Computed values

Within DD-r2SCANH, the Pb_In defect in tetragonal AgInGeS4 (No. 82) (substitution level 1/5) is found to have a calculated widest DOS gap near the Fermi level E_F of 1.224 eV, a calculated occupied-unoccupied gap of 0.996 eV, a net magnetic moment of the simulation cell (spin only) of 0.999 μ_B and a maximum local spin moment of 0.143 μ_B.

Within PET-MAD-S 1.6 (machine-learned potential), orthorhombic YSc2CuAl3Ge2 (No. 38) (remark: without LO-TO splitting) is found to have an ω_max(Γ) of 345 cm⁻¹.

The Sc_Hf defect in cubic HfVCo4 (No. 216) (substitution level 1/4) was studied in r²SCAN (remark: doubtful), where its ΔE_sub equals 0.34 eV.

Within r2SCAN-L, the Bi_Se defect (site 1 of 3) in orthorhombic TaW3Se6Te2 (No. 25) (dopant: Bi, 8.33%) is found to have a N(E) within ~0.4 eV of E_F of 0.439 states/eV per atom.